Simulation summary

Q: What does HSE06 hybrid DFT give for the (001) surface of MnFe4 (Fmmm) (9.9 Å film)?
A: The calculated band gap is 0.00 eV.

Task: estimate the r2SCAN meta-GGA result for a rhenium atom occupying a tantalum lattice site (ReTa) in NbO5Ta (Cc, #9) (substitution level 1/4).
Answer: substitution energy 5.67 eV